DFT results

When La/Ta co-doped orthorhombic Pbcn Hf0.5Zr0.5O2 with 3.12% La and 3.12% Ta on the cation sites (cell and ions relaxed to zero stress, single Hf15Zr15LaTaO64 SQS cell) is calculated with HSE06 on r2SCAN+rVV10 geometries (remark: not checked against measurements), the energy referenced to the polar Pca21 structure is 10.0 meV per formula unit.
When the reaction O(g) → O(surface) on originally adsorbate-free Ge(100) with buckled dimer rows in p(2×2) order, with 0.8 O nm⁻² added by adsorption (1.28 nm² surface cell) is calculated with RPBE//r2SCAN+rVV10 (remark: r2SCAN+rVV10 missed its lab check on metals; a rebuilt layer, which a real surface needn't reach), the mean ΔE_rxn from zero up to this coverage is -4.96 eV.
We ran harmonic transition-state theory on rev-vdW-DF2 on surface decomposition of SiH2OH* to SiHOH* + H* on the Si termination of tetragonal-phase WSi2(112) (remark: this method missed its lab check on barriers) and found that its log10 of the rate constant of the forward reaction in s⁻¹ at 200 °C is 6.5, its log10 of the rate constant of the forward reaction in s⁻¹ at 300 °C is 7.7, its log10 of the rate constant of the forward reaction in s⁻¹ at 400 °C is 8.5 and its common logarithm of the rate constant of the back reaction in s⁻¹ per site, at 300 °C and unit coverages is 4.8.
We ran PBEsol on the Mo_5 cluster on α-cristobalite SiO2(101) (4.9 Si-H/nm²) (lowest total energy among the structures sampled, no cluster-surface reaction) (remark: the same calculation in r2SCAN+rVV10 missed its lab check; rests on an intact structure that is metastable against reacting with the surface) and found that its energy gain per atom on clustering of isolated adatoms (positive if clustering is favorable) is 3.78 eV, its energy required to detach a single atom from the cluster onto the bare surface as an isolated adatom is 5.33 eV, its per-atom energy with the bulk metal as zero is 3.22 eV and its binding energy per atom relative to free atoms (positive = bound) is 3.90 eV.
When the gas-phase reaction Si(OH)(OtBu)3 + NH3 → Si(NH2)(OH)(OtBu)2 + tBuOH is calculated with ωB97M-V//PBE0-D3(BJ) (remark: not checked against measurements), the heat of reaction at 298 K (ΔH, negative if exothermic) is 55.7 kJ mol⁻¹, the Gibbs free energy change of the reaction at 298 K and 1 bar is 44 kJ mol⁻¹, the Gibbs free energy change of the reaction at 500 K and 1 bar is 33 kJ mol⁻¹ and the Gibbs free energy change of the reaction at 700 K and 1 bar is 22 kJ mol⁻¹.
When dissociative electron attachment to gas-phase LaO(OH) producing LaO⁻ and OH is calculated with r2SCAN-D4//ωB97X-D3(BJ) (remark: not checked against measurements), the thermodynamic threshold energy at 0 K is 3.91 eV.
We ran HSE06 on r2SCAN+rVV10 geometries on perovskite (CaTiO3)_8 containing 4 Ca-site La and 4 Ti-site Ga (one quasi-random realization, no residual stress) (remark: not checked against measurements; the perovskite cell's tilts and polarity may come from its cation order) and found that its energy with respect to 0.5 CaTiO3 + 0.5 LaGaO3 in their perovskite phases is 21.8 meV per formula unit.
We ran harmonic transition-state theory on r2SCAN+rVV10//rev-vdW-DF2 on the reaction Mo((CH3)3CN)2* → Mo(CH3C(CH2)(CH3)N)((CH3)3CN)* + H* on Mo/N-terminated β-Mo2N(001) (remark: the same calculation in rev-vdW-DF2 missed its lab check on barriers; the program warned about an electronic state) and found that its log10 of the rate constant of the forward reaction in s⁻¹ at 200 °C is 4.2, its log10 of the rate constant of the forward reaction in s⁻¹ at 300 °C is 5.6, its log10 of the rate constant of the forward reaction in s⁻¹ at 400 °C is 6.7 and its common logarithm of the rate constant of the back reaction in s⁻¹ per site, at 300 °C and unit coverages is 4.8.
We ran r2SCAN on r2SCAN+rVV10 geometries on a surface Si atom (bonded to 3 Si, and to N of the adsorbate; 0.3 Å below the adsorbate-free surface's top heavy atom) beside the adsorbed product of the step HfCp(NMe2)3 → Hf(C5H5)(NMe2)2* + NMe2* on bare Si(100) p(2×2) surface with tilted dimers (adsorbed at an areal density of 0.85/nm²) (remark: the product may have lower forms) and found that its Bader charge on Si in the ground state is 0.38 e and its Bader charge of Si with the core hole (hole charge included) is -0.49 e.
We ran ωB97M-V/SMD//B3LYP-D4 on the aqueous cleavage of the Si-Br bond of Si(SiH3)3-Br (a cluster model of silicon after a halogen's etch) by water (helped by HF) (3 further explicit waters, etchant at 1 mol/L, associative path) (remark: this method missed its lab check; in ωB97M-V/SMD it lies below a neighboring minimum, so is no barrier from that side) and found that its free energy of the second transition state (Si–Br bond breaking and 2 hydrogen transfers) with respect to the isolated reactants at 25 °C is 22.4 kJ mol⁻¹.
We ran r2SCAN on an O atom (bonded to 2 In and 2 Zn; to 1 In and 2 Zn without the defect; 2.69 Å from the defect) at interstitial H (charge -1; as H on metal; nearest metals In at 1.8 Å, Zn at 2.3 Å, Zn at 2.7 Å, Zn at 2.9 Å and Zn at 3.0 Å) in amorphous In-Zn-O with In:Zn = 1:1 (remark: not checked against measurements; a learned potential made the glass; usually not the lowest form at this charge; includes a lasting rearrangement of the glass; without the cell's charged background, about 0.2 eV higher per unit of positive charge; with the core hole its sign may differ) and found that its initial-state contribution to the O 1s binding energy shift from the average over O atoms in the defect-free film is -0.42 eV and its O 1s BE shift (initial state only, same atom, defective minus pristine) is 0.08 eV.
We ran harmonic transition-state theory on rev-vdW-DF2 on the reaction MoH2Cp2* → MoH2(cyclo[CCHCHCHCH])(Cp)* + H* on Mo(110) precovered with 4.6 NH per nm² (1.75 nm² cell) (remark: this method missed its lab check on clean surfaces' barriers; may be too fast, as any rise to the separated fragments isn't counted) and found that its log10 of the rate constant of the forward reaction in s⁻¹ at 200 °C is 2.9, its log10 of the rate constant of the forward reaction in s⁻¹ at 300 °C is 4.8, its log10 of the rate constant of the forward reaction in s⁻¹ at 400 °C is 6.1 and its log10 of the reactive sticking coefficient at 300 °C, neglecting site blocking by the layer is 0.0.
When the HF-promoted hydrolytic cleavage of the Ge–F bond in the [GeF4-F]⁻ anion in water (associative pathway, 3 additional explicit waters, etchant concentration 1 mol/L) is calculated with PBE0-D3(BJ)/SMD//B3LYP-D4 (remark: this method missed its lab check), the ΔG_RC relative to isolated reactants (T = 25 °C) is 26.1 kJ mol⁻¹, the ΔG‡(TS1) vs. separated reactants (Ge–O formation, 25 °C) is 34.5 kJ mol⁻¹, the free energy of the adduct intermediate relative to the isolated reactants at 25 °C is -12.6 kJ mol⁻¹, the free energy of the second transition state (Ge–F bond breaking and 4 hydrogen transfers) with respect to the isolated reactants at 25 °C is 44.1 kJ mol⁻¹ and the Gibbs free energy of the product complex relative to the separated reactants at 25 °C is 25.3 kJ mol⁻¹.
When carbon (C) (Fd-3m) (under [110] uniaxial tensile stress) is calculated with r2SCAN, the ε_trans (⊥ load, ⊥ [001]) at ε_axial = +1% is 0.0 %, the ε_trans (⊥ load, ⊥ [001]) at ε_axial = +2.5% is 0.0 %, the ε_trans (⊥ load, ⊥ [001]) at ε_axial = +5% is -0.1 %, the ε_trans (⊥ load, ⊥ [001]) at ε_axial = +7.5% is -0.1 %, the ε_trans (⊥ load, ⊥ [001]) at ε_axial = +10% is -0.2 % and the ε_trans (⊥ load, ⊥ [001]) at ε_axial = +12.5% is -0.3 %.
When a Zn atom (with a share of the trapped electrons; neighbours O at 1.95, 1.95 and 2.04 Å; nearest metal Zn at 2.51 Å; 1.44 Å from the defect) at an O vacancy (charge 0; the missing O was bonded to 1 In, 1 Ga and 2 Zn; nearest metals Zn at 1.4 Å, Zn at 1.7 Å, In at 2.3 Å, Ga at 2.7 Å and Ga at 3.1 Å) in non-crystalline InGaZnO4 formed by cooling at 3 kelvin per picosecond is calculated with r2SCAN (remark: such values missed their lab check; a learned potential made the glass; includes a lasting rearrangement of the glass), the ⁶⁷Zn NMR quadrupolar coupling parameter C_Q is 17.7 MHz and the asymmetry η_Q of the quadrupole coupling tensor is 0.50.
We ran ωB97X-D3(BJ) on the addition reaction WOF4 + SiH2Cl2 → W(SiH2ClO)ClF4 in the gas phase and found that its Hirshfeld charge of the tungsten atom in the product is 0.90 e and its Hirshfeld charge of the silicon atom in the product is 0.43 e.